Computed values

According to r2SCANh, ordered Mo0.75W0.25Te2 in Imm2 (ε_biax = -0.75% in the (010) plane) has a theoretical minimum vertical band gap of 1.502 eV.

According to DFT (PBEsol), RbTaP2O8 in C2/m (remark: doubtful) has a m_h* (harmonic average over directions) of 3.277 mₑ.

According to hybrid DFT (HSE06), the zirconium tantalum germanide Zr3TaGe2 in P-3m1 has a density of states within about 0.2 eV of the Fermi energy of 0.329 states/eV per atom.

At the DFT (r2SCAN) level, the barium scandium lead oxide Ba6ScPbO2 in I4/mmm shows a volume per atom of 33.7 Å^3/atom.

At the vdW-DF-cx level, Ag8Zr in I4/mmm shows a ΔE_f of 0.04 eV/atom.

According to DFT (LDA), the Pt-Al compound PtAl3 in P63/mmc (remark: doubtful) has a density of states within about 0.2 eV of the Fermi energy of 0.493 states/eV per atom.

According to DFT (PBEsol), VGa12 in Im-3 has a ΔE_f of -0.06 eV/atom.

According to DFT (r2SCAN), the V-Pd-Pt compound V4Pd5Pt3 in C2 ((001) in-plane biaxial strain of +4.5%, no out-of-plane cell relaxation) (remark: doubtful) has an E(ε) − E(0) of 77.99 meV per atom.

According to HSE12s+SOC, the Ba-Zn-Sn compound Ba2ZnSn in Imm2 (remark: doubtful) has a density of states within about 0.2 eV of the Fermi energy of 0.702 states/eV per atom.

At the PBEsol+U+D3(BJ) level, KNa2AsO4 in I-42m shows an electron band mass of 0.45 mₑ.

According to rev-vdW-DF2, Se2S in P21 (ε_biax = -1.2% in the (001) plane) (remark: doubtful: it relaxed to a cell whose proportions differ from the given one's by over 8%) has a volume per atom of 25.1 Å^3/atom.

According to N12, sigma-Ta2Al in P42/mnm (+1.2% biaxial strain in the (110) plane) has a theoretical VBM–CBM gap of 0.00 eV. As measured, unstrained Ta2Al (P42/mnm) has a band gap of 0 eV (metallic, no gap).